When an antipolar o-ZrO2 (100) film (Pbca, freestanding, 6 cation layers thick) (O exchanged for NH on both surfaces at 1 per 27 Å² each, indexed to lattice parameters 10.1, 5.3 and 5.1 Å) is calculated with LDA on r²SCAN+rVV10 geometries (remark: not checked against measurements; the bare film is only metastable), the energy change from the bare film (per O replaced by NH, taking up NH3 and giving off H2O, negative if favorable) is 1.468 eV.
We ran LDA on r²SCAN+rVV10 geometries on a vacuum-separated HfO2 (111) slab containing 5 cation planes and constructed from the non-centrosymmetric orthorhombic structure (space group Pca2_1) ([001] polar axis, 1 N per 45 Å² cell replacing O on the positive side, each paired with one H⁺ added to the negative side) (remark: not checked against measurements) and found that its energy change from the bare film (per pair of charges put on the faces, taking up NH3 and giving off H2O, negative if favorable) is 0.252 eV.
When a free-standing (112) film of 8 cation layers cut from tetragonal (P42/nmc) Hf0.5Zr0.5O2 (indexed on a 3.6 × 3.6 × 5.2 Å cell, Hf and Zr in alternate planes, with 1 × (O replaced by 2 F) on each face per 37 Å² cell) is calculated with PBEsol on r²SCAN+rVV10 geometries (remark: not checked against measurements; it may have no barrier to the lower form; rough, as the bare film leaves this phase; only metastable), the energy change from the bare film (per O replaced by 2 F, taking up HF and giving off H2O, negative if favorable) is -2.552 eV.